largely disordered TlV on amorphous Al2O3 with 2 O/nm² between them | r2SCAN with HSE06 band edges (remark: a learned potential made the glass; doubtful) | p-SBH: 4.489 eV
CrMn on top of a-Al2O3 | r2SCAN with HSE06 band edges (remark: a learned potential made the glass; doubtful) | p-SBH: 4.356 eV
TiSe2/monolayer BiOI | r2SCAN+rVV10 with HSE06 band edges (remark: this method failed a lab check: a barrier's change between two contacts, against spectra) | p-SBH: 1.422 eV
Sn3W on top of a-Al2O3 | r2SCAN with HSE06 band edges (remark: a learned potential made the glass; doubtful) | p-SBH: 4.045 eV